Q: What does PET-OMat-S (machine-learned potential) give for Pt3As (space group I4/mmm)?
A: The maximum phonon frequency at Γ (simulation cell) is 174.3 cm^-1.

Task: estimate the PBEsol result for GaAlO3 (space group Cm).
Answer: mean atomic volume 10 Å^3/atom

Q: What does PBEsol give for HfZr (space group P-6m2) (3 + 3 superlattice)?
A: The average DOS within approximately ±0.4 eV of the Fermi level is 1.020 states/eV per atom.

Task: estimate the Stillinger-Weber (force field) result for ZnHg2STe2 (space group P3m1).
Answer: mean atomic volume 28 Å^3/atom